With RPBE on r2SCAN geometries, we obtain for vacancy-mediated Mg diffusion in TiSi₂ in Cmcm (Si-site substitution plus Si vacancy, a < c < b cell convention) (remark: not checked against measurements; activation energies built on it missed their lab check) a migration barrier (along [100]) of 0.63 eV, a upper bound on the migration barrier (within the (010) plane) of 0.67 eV, a upper bound on the migration barrier (in all three dimensions) of 1.87 eV and a top of the highest hop in which the guest moves (above the lowest guest-vacancy pair) of 0.04 eV.
With PBEsol on r2SCAN geometries, we obtain for vacancy-mediated Fe diffusion in ZrC in Fm3̄m (occupying the C lattice site, associated with a missing C atom) (remark: not checked against measurements; activation energies built on it missed their lab check) a migration barrier (in all three dimensions) of 1.92 eV and a top of the highest hop in which the guest moves (above the lowest guest-vacancy pair) of 0.04 eV.